Calculated properties

According to HSE, PdF4 in No. 109 has a calculated VBM–CBM gap of 2.98 eV.